Computed values

r2SCAN molecular dynamics predicts that the recoil ejection of Pt from the surface of bare Pt(111) surface (0.80 nm² cell at 0 K, one run after an energy transfer of 7.781 eV knocks the outermost Pt outward along the normal, initially 9 Pt–Pt bonds to the surface) has a peak pull-back force F_max(Pt) of 2.96 eV/Å, an outward normal displacement of Pt at peak force of 1.74 Å, a polar angle of the outgoing velocity as the Pt comes free of 1 °, a lateral kinetic energy of the Pt atom as it clears the surface of 0.00 eV, an E_kin of the slab at the instant the ejected Pt clears the surface of 0.33 eV and a max. displacement in the slab as the Pt gets clear of 0.27 Å.